LaCa<sub>3</sub>Se<sub>4</sub> (Cmmm), uniaxial strain ∥ [010]: -2.25% by DFT (LDA) => density of states within about 0.2 eV of the Fermi energy 0.275 states/eV per atom
Bi<sub>4</sub>Ir<sub>4</sub>TeS<sub>3</sub> (R3) by revPBE0 => photon energy at which the absorption coefficient reaches 10 μm⁻¹ 2.358 eV, 589 nm reflectivity 42.90 %, refractive index at 589 nm 4.796, extinction coefficient κ (λ = 589 nm) 0.022, refractive index at 193 nm 1.988, extinction coefficient κ (λ = 193 nm) 2.813